compound  case  theory  remark  binding energy (positive if bound) relative to 2 separate atoms of interstitial H 4.9 Å into the amorphous In$_2$O$_3$, Fermi level at the VBM of amorphous In$_2$O$_3$ [eV]  E$_b$ (positive = bound) vs. 2 isolated interstitial H atoms 4.9 Å into a-In$_2$O$_3$, E$_F$ at midgap of a-In$_2$O$_3$ [eV]  H binding energy, positive when bound, referenced to 2 separate H_i 4.9 Å into a-In$_2$O$_3$, E$_F$ at the CBM of a-In$_2$O$_3$ [eV]
V_In with 2 added H near the a-HfO$_2$/a-In$_2$O$_3$ interface  within non-crystalline In$_2$O$_3$, 3.0 Å from interface no. 1  hybrid DFT (HSE06)  one site in one model; includes a wider rearrangement of the stack; not checked against measurements  -0.84  -0.57  0.58